First-principles data

We ran r2SCAN+rVV10//rev-vdW-DF2 on the reaction MoO₂Cl₂* + Al* → MoO₂Cl* + AlCl* on Mo(110) precovered with 14.3 Al per nm² (1.12 nm² cell) (remark: the same calculation in rev-vdW-DF2 missed its lab check on clean surfaces' barriers; it may split as it lands; the barrier may be too low, as DFT didn't follow the whole path) and found that its ΔE‡ from the separately adsorbed reactants is 1.21 eV.

When O₂ on Ru(101̄5) with 2.4 Me-amd nm⁻² preadsorbed (1.69 nm² cell, Me-amd: N,N'-dimethylacetamidinate) is calculated with RPBE//rev-vdW-DF2 (remark: the same calculation in rev-vdW-DF2 missed its lab check on clean surfaces; an adsorbed state may be short-lived; it may split as it lands; the clean surface's cell may differ in width), the adsorption energy difference from the bare surface (positive if weaker) is 1.44 eV.

We ran optB88-vdW//rev-vdW-DF2 on HI adsorbed on Rh(111) precovered with 2.5 Me-amd per nm² (1.57 nm² cell, Me-amd: N,N'-dimethylacetamidinate) (remark: the same calculation in rev-vdW-DF2 missed its lab check on clean surfaces) and found that its E_ads (negative if bound) is -0.77 eV.

When a pair made of C replacing O and Ti replacing Ga (C_{O}–Ti_{Ga}) in beta-Ga₂O₃ (charge +1, on the O site with 3 Ga at 1.84 to 1.94 Å and the Ga site with 6 O at 1.94 to 2.07 Å, atom: C with 1 O at 1.56 Å, 2 Ga at 1.96 to 1.97 Å and 1 Ti at 2.04 Å, part of the defect) is calculated with r2SCAN ΔSCF (remark: such values missed their lab check; less sure, as charge may have moved towards the hole), the C 1s core-level shift with respect to the carbon interstitial in the +4 charge state is -8.03 eV and the final-state relaxation contribution to the C 1s BE shift (reference: C interstitial at charge +4) is -1.04 eV.

We ran r2SCAN on HSE06 geometries on a pair made of Li replacing Zn and S replacing O (Li_{Zn}–S_{O}) in wurtzite ZnO (P6₃mc) (charge 0, spin 1/2, about Cs symmetry, nucleus: Li with 3 O at 1.87 to 1.88 Å and 1 S at 2.43 Å, part of the defect, 2.43 Å from the atom with the most spin) (remark: this charge is never the stable one) and found that its ⁷Li isotropic hyperfine coupling constant is -3.54 MHz, its anisotropic ⁷Li hyperfine constant b (A∥ = a + 2b) is 1.14 MHz, its quadrupole coupling constant χ(⁷Li) is -0.34 MHz and its spin density integrated over the atom's Voronoi cell is 0.016 electrons.

When the reaction InCl(g) → InCl* (adsorption of a growth species) on clean GaAs (111)B substrate with the (2×2) surface structure (1.66 nm² cell) is calculated with ωB97M-V//r2SCAN+rVV10 (remark: not checked against measurements; a bond of the slab itself opens), the Ead (< 0 for a bound adsorbate) is -0.87 eV.

When Ni₃Sn₄ (C2/m) (Ni3Sn4-type structure, axes b < c < a, β = 105°, in tension along [001], other stresses relaxed) is calculated with DFT-r2SCAN (remark: this method missed its lab check), the ideal tensile strength (first maximum of the true stress) is 7.54 GPa and the normalised ideal strength σid/E is 0.052.

When an O atom (bonded to 3 Hf at 1.98 to 2.17 Å; 3.7 Å from the defect's centre; 4.4 Å into the monoclinic HfO2(010) from the electrode's outer plane) at C on O's site (1.3 Å outside the electrode's outer plane) in a stack of Pt(111)/monoclinic HfO₂(010)/Pt(111) stack is calculated with LAK ΔSCF on r2SCAN geometries (remark: atoms' shifts narrowly missed their lab check; one small model of the interface; atoms move off their sites), the O 1s core-level shift (CLS) referenced to the same atom in the defect-free cell is 0.32 eV.

We ran DD-PBE0 on HSE06 geometries on a pair made of Hf replacing In and Zn replacing In (Hf_{In}–Zn_{In}) in bixbyite In₂O₃ (charge +1, spin 1/2, on the In site with 6 O at a mean 2.19 Å and the In site with 6 O at a mean 2.19 Å, about C1 symmetry, nucleus: O with 1 Zn at 2.06 Å and 3 In at 2.24 to 2.34 Å, 2.6 Å from the atom with the most spin) (remark: a lower, rearranged state exists) and found that its isotropic hyperfine interaction with the oxygen-17 nucleus is -41.7 MHz, its anisotropic ¹⁷O hyperfine coupling constant b (A∥ = a + 2b) is -55.5 MHz, its nuclear quadrupole coupling constant of ¹⁷O is -6.29 MHz and its spin density integrated over the atom's Voronoi cell is 0.347 electrons.

We ran DFT-HSE06 on an As vacancy near the interface of Al₂O₃ on As-terminated In₀.₅Ga₀.₅As(001) (6.8 Å into the In0.5Ga0.5As from interface 1, the upper As-terminated (001) face of In0.5Ga0.5As against Al2O3, at a site bonded to 2 Ga + 2 In) (remark: one site in one model; one charge is only metastable; this method missed its lab check) and found that its thermodynamic charge-state transition energy (+1/-1) from the valence band top of In₀.₅Ga₀.₅As is 0.72 eV, its trap level (+1/-1) below EC of In₀.₅Ga₀.₅As is -0.20 eV, its (+1/-1) charge transition level above the VBM of amorphous Al₂O₃ is 4.78 eV, its thermodynamic transition level (+1/-1), energy below the conduction band minimum of amorphous Al₂O₃ is 0.65 eV, its thermodynamic charge-state transition energy (0/-1) from the valence band top of In₀.₅Ga₀.₅As is 0.68 eV and its trap level (0/-1) below EC of In₀.₅Ga₀.₅As is -0.16 eV.

We ran rev-vdW-DF2//r2SCAN+rVV10 on the reaction BH3 → BH2* + H* (dissociative adsorption) on bare cubic TaN(100), distorted (1.54 nm² cell) (remark: r2SCAN+rVV10 missed its lab check on barriers; a structure isn't fully relaxed; its electronic state is in doubt; the ideal slab's distortion is peculiar to this cell) and found that its activation energy of the reverse reaction is 0.00 eV.

When Fe on Sn's site in rutile SnO2 (P42/mnm) (in its lowest form at each charge) is calculated with DFT-r2SCAN (remark: not checked against measurements), the relaxation volume ΔV_rel of the 0 charge state is -5.6 Å3.